With LDA, we obtain for the (10-10) surface plane of FeV2 (P-3m1) (film thickness 14.0 Å) a work function of 4.27 eV.

Calculations on neutral antisite Ge on the Ca sublattice (GeCa) in Ca3Ge4Ru4 (I-43m) (supercell of 44 atoms) with r²SCAN yield a DOS within ~0.4 eV of EF of 0.499 states/eV per atom.

Calculations on ZrTiCSe (P63mc) with r²SCAN yield an a of 3.380 Å and a c of 12.10 Å.

Calculations on the (110) surface of Ba5Sr4Mg (P4/mmm) (6.1 Å film) with LDA (remark: doubtful: it includes the strain energy of another functional's geometry) yield a surface energy σ of 0.54 J/m².

With HSE, we obtain for a neutral Pt vacancy (VPt) (site 1 of 3) in Ca2Pt4Si3Zn (P-4m2) (supercell of 40 atoms) a DOS within ~0.4 eV of EF of 0.401 states/eV per atom.

With r²SCAN, we obtain for a P atom occupying a C lattice site (PC) in thallium tetracyanoborate (C2/c) (1/16 substitution) a cell spin magnetic moment of 1 Bohr magnetons and a largest single-site spin moment (m_max) of 0.377 Bohr magnetons.

Calculations on a (100) film of ZrVSb (about 8 Å thick (on the ordered crystal's own axes), with P for the outermost Sb) with GGA-PBEsol (remark: doubtful) yield a work function of 3.85 eV.

With HSE, we obtain for S substituting for Te in TiFeTe (F-43m) (1 in 16) a calculated width of the largest electronic gap close to EF of 1.980 eV and a calculated HOMO-LUMO gap of 1.980 eV.